Computed values

Wadsley–Roth Nb₉O₂₁(PO₄) (I4̄), Mn_Nb, 8g (0.11, 0.22, -0.01), in the defect's most favourable growth limit by r2SCAN with HSE06 band edges (remark: further charges may be stable; By its imaginary polar vibration the perfect crystal would distort at 0 K, and these numbers are for the undistorted form) => formation energy (charge +2, Fermi level at VBM) 0.67 eV, formation energy (charge +1, Fermi level at VBM) 1.59 eV, formation energy (charge 0, Fermi level at VBM) 2.55 eV, formation energy (charge -1, Fermi level at VBM) 3.40 eV, formation energy (charge -2, Fermi level at VBM) 5.88 eV
stannite Cu₂HgSiTe₄ (I4̄2m) by GW (G0W0@HSE06) => calculated energy band gap 1.05 eV
beta-MgMoO₄ (C2/m), Mgᵢ by r2SCAN with HSE06 band edges (remark: further charges may be stable) => ε(+/0) − Ev 4.02 eV, Ec − ε(+/0) 1.17 eV
NpNCl (R-3m) by r2SCAN+rVV10 => average QTAIM atomic volume of Np 17.5 Å^3, average QTAIM atomic volume of N 12.9 Å^3, average QTAIM atomic volume of Cl 28.7 Å^3
anti-CdCl2-type Cs₂O, Cuᵢ by r2SCAN+rVV10 with HSE06 band edges => E_ZPL (hole capture, initial charge +1) 1.16 eV
PtCuSb₄ (platinum copper antimonide) (P2₁/c) by r²SCAN => Vzz at the Pt nucleus -4.61 ×10²¹ V/m², platinum electric field gradient (EFG) asymmetry parameter 0.75
orthorhombic W₂C(010)/brownmillerite-type Ca₂Al₂O₅(010) by r2SCAN+rVV10 with HSE06 band edges (remark: this method failed a lab check: a barrier's change between two metals on one substrate) => electron Schottky barrier 1.24 eV, hole Schottky barrier 4.05 eV
intermetallic NbCrFe (Imma) by r2SCAN with spin–orbit coupling => magnetocrystalline anisotropy coefficient 0.46 MJ/m³, MAE 0.079 meV per magnetic atom